Simulation summary

formula  symmetry  case  functional  remark  result
MoW2Ta2  I4mm  ε = +3% along [100], all other strain components zero  SevenNet-l3i5 (machine-learned potential)  -  energy difference ΔE with respect to the unstrained lattice 14.43 meV per atom; applied uniaxial stress (σ > 0 for tension) 8.774 GPa
zinc-blende GaSb  F-43m  -3% biaxial strain in the (110) plane  DFT-LDA  -  energy difference ΔE with respect to the unstrained lattice 19.49 meV per atom; half-trace of the in-plane stress tensor (compression negative) -3.838 GPa
Na2ZnSiS2Se2  Fmm2  +1.2% biaxial strain in the (010) plane  GGA-PBEsol  -  energy difference ΔE with respect to the unstrained lattice 1.942 meV per atom; half-trace of the in-plane stress tensor (compression negative) 1.066 GPa
rock salt burnt lime  -  uniaxial strain ∥ [110]: -1.6%  rigid-ion Morse (force field)  -  energy difference ΔE with respect to the unstrained lattice 1.545 meV per atom; applied uniaxial stress (σ > 0 for tension) -2.270 GPa
SnHf2SSe5  Cm  uniaxial strain ∥ [010]: +1%  vdW-DF2  -  energy difference ΔE with respect to the unstrained lattice 0.681 meV per atom; applied uniaxial stress (σ > 0 for tension) 0.800 GPa
spinel zinc gallium oxide  -  uniaxial strain ∥ [110]: +3%  GGA-PBEsol  -  energy difference ΔE with respect to the unstrained lattice 6.221 meV per atom; applied uniaxial stress (σ > 0 for tension) 6.367 GPa
Al2Se5  I4/m  +1% isotropic strain within the (001) plane  r²SCAN+D3(BJ)-ATM  -  energy difference ΔE with respect to the unstrained lattice 0.718 meV per atom; half-trace of the in-plane stress tensor (compression negative) 0.454 GPa
Ru2Al3  I4/mmm  -1% uniaxial strain along [100]  PET-OMat-S (machine-learned potential)  -  energy difference ΔE with respect to the unstrained lattice 1.003 meV per atom; applied uniaxial stress (σ > 0 for tension) -2.285 GPa
PtRb2Se2  Immm  (100) biaxial strain, ε∥ = +3.6%, ε⊥ = 0  r²SCAN  -  energy difference ΔE with respect to the unstrained lattice 13.85 meV per atom; half-trace of the in-plane stress tensor (compression negative) 1.906 GPa
AuPS2  Cm  uniaxial strain ∥ [001]: +2.4%  r²SCAN+D3(BJ)  -  energy difference ΔE with respect to the unstrained lattice 1.990 meV per atom; applied uniaxial stress (σ > 0 for tension) 1.242 GPa
Zn3BeSe4  Pm  +1.6% isotropic strain within the (010) plane  r²SCAN  -  energy difference ΔE with respect to the unstrained lattice 4.504 meV per atom; half-trace of the in-plane stress tensor (compression negative) 2.095 GPa
indium(II) sulfide  Pnnm  -0.8% isotropic strain within the (001) plane  r²SCAN  -  energy difference ΔE with respect to the unstrained lattice 0.976 meV per atom; half-trace of the in-plane stress tensor (compression negative) -0.738 GPa
Al2GaInP4  Cm  (001) biaxial strain, ε∥ = -4.5%, ε⊥ = 0  MACE-MPA-0+D3(BJ) (machine-learned potential)  -  energy difference ΔE with respect to the unstrained lattice 59.88 meV per atom; half-trace of the in-plane stress tensor (compression negative) -10.65 GPa
Sn2Cd2P3Sb  C2  (010) biaxial strain, ε∥ = +4.5%, ε⊥ = 0  PET-OMat-S (machine-learned potential)  -  energy difference ΔE with respect to the unstrained lattice 34.82 meV per atom; half-trace of the in-plane stress tensor (compression negative) 3.926 GPa
orthorhombic zirconium(IV) molybdate  -  uniaxial strain ∥ [001]: +2%  PET-MAD-S 1.6 (machine-learned potential)  -  energy difference ΔE with respect to the unstrained lattice 1.801 meV per atom; applied uniaxial stress (σ > 0 for tension) 1.559 GPa
orthorhombic AgCNS  -  -2% isotropic strain within the (001) plane  TM  doubtful: it relaxed to a cell whose proportions differ from the given one's by over 8%  energy difference ΔE with respect to the unstrained lattice 2.256 meV per atom; half-trace of the in-plane stress tensor (compression negative) -0.872 GPa